DFT results

InGaZnO$_{4}$ with an amorphous structure, O atom (bonded to 2 In and 1 Zn; 3.94 Å from the defect) at an O vacancy (charge +2; the missing O was bonded to 2 In and 1 Zn; nearest metals In at 1.9 Å, In at 2.3 Å, Zn at 2.4 Å, Ga at 3.4 Å and Ga at 3.5 Å) by r²SCAN (remark: not checked against measurements; a learned potential made the glass; includes a lasting rearrangement of the glass; without the cell's charged background, about 0.2 eV higher per unit of positive charge; with the core hole its sign may differ) -> initial-state O 1s binding-energy shift (relative to its element's mean in the defect-free film) -0.19 eV, initial-state O 1s binding-energy shift (relative to the same atom without the defect) 0.07 eV